Computed values

transition-state theory on HSE06-D3(BJ)//r²SCAN+rVV10 gives the etch step (*O)3Si(OH) + HF(g) → (*O)3SiF + H2O(g) (HF replacing OH) on amorphous SiO2 surface with 1.4 free OH/nm² (Si center with Si-O distances of 1.62, 1.64, 1.64 and 1.66 Å before reaction, 1.62 Å bond cleaved, 1.45 nm² simulation cell) (remark: r2SCAN+rVV10 missed its lab check on barriers; one patch of a glass that a learned potential made; one site of one small amorphous model; other bonds change too; the surface is metastable, as it has a lower form) a log10 of the rate constant in s⁻¹ for passage from the adsorbed state through the TS at 25 °C of -8.7, a log10 of the rate constant in s⁻¹ for passage from the adsorbed state through the TS at 250 °C of 0.2 and a log10 of the rate constant in s⁻¹ for passage from the adsorbed state through the TS at 600 °C of 4.8.